Calculated properties

Within HSE06, Nb3Co4Zn (space group R-3m) is found to have a V/N of 14 Å3/atom.

Within PET-OMAD-S (machine-learned potential), Sr2PtTeO6 (space group C2/m) is found to have a shear modulus (VRH average) of 49.40 GPa, a Young's modulus (Voigt–Reuss–Hill average) of 130.1 GPa, a Voigt-Reuss-Hill Poisson ratio ν_VRH of 0.316, a polycrystalline longitudinal sound velocity of 5.117 km/s, a transverse sound velocity v_t of the polycrystalline aggregate of 2.652 km/s and a Debye temperature derived from elastic moduli of 366.3 K.

Within PBEsol, Si2GeSn (space group P3m1) (-3% biaxial strain in the (10-10) plane, other dimensions held) is found to have a D(E) averaged from about 0.2 eV below to about 0.2 eV above E_F of 0.156 states/eV per atom, a Fermi-surface average of v_F of 4.437 10⁵ m/s, a strain energy of 23.91 meV atom⁻¹ and an average in-plane stress (tensile positive) of -5.668 GPa.

Within r2SCAN, Ba3LaO4 (space group C2/m) (-4.5% biaxial strain in (001), no Poisson relaxation) is found to have a calculated band gap E_g of 0.0 eV.

TaRu5 (space group P4/mmm) was studied in rMS-RPBEl, where its V/N equals 14 Å3/atom.

Within r2SCAN, TaNi3 (space group Fmmm) is found to have a bulk modulus K of 242 GPa.

Zr2AuCd (space group P4mm) was studied in SevenNet-0 (machine-learned potential), where its V/N equals 21 Å3/atom.

TiZrSn2As2 (space group P4mm) (on the lattice of TiZrSn2Sb2) was studied in PET-MAD-S 1.6 (machine-learned potential) (remark: without LO-TO splitting), where its highest phonon wavenumber at q = 0 (without LO–TO splitting) equals 197 1/cm.